Task: estimate the DFT-r2SCAN result for CsNbMoO₆ (Cc).
Answer: hydrostatic piezoelectric coefficient 25.6 pC/N, largest piezoelectric shear coefficient 111.3 pC/N and largest coupling of a shear thickness vibration 50.0 %

Task: estimate the r2SCAN, from the optical spectrum result for HfRhGa (P6̄2m).
Answer: plasma energy of the free electrons 3.34 eV

Q: What does DFT-r2SCAN give for PdZrTe4 (Pc)?
A: The density is 6.51 g/cm³, the energy above competing phases is 77 meV/atom, the cohesive energy is 3.77 eV/atom and the states at Fermi level is 0.16 per eV per atom.

Q: What does DFT-r2SCAN give for AcGaO₃ (Pm3̄m)?
A: The density is 9.33 g/cm³, the energy above competing phases is -43 meV/atom and the cohesive energy is 5.94 eV/atom.